{"compound": "non-crystalline InGaZnO4", "system": "O atom (bonded to 2 In and 1 Ga; 3.18 Å from the defect) at interstitial H (charge -1; as a hydroxyl; nearest metals Zn at 2.2 Å, Ga at 2.2 Å, Ga at 2.6 Å, Zn at 2.8 Å and In at 3.1 Å)", "method": "LAK on r²SCAN geometries", "remark": "such values missed their lab check; a learned potential made the glass; metals trap two of the electrons, and in HSE06 such forms are almost never as stable as charge +1; includes a lasting rearrangement of the glass", "quadrupole coupling C_Q of ¹⁷O [MHz]": 4.94}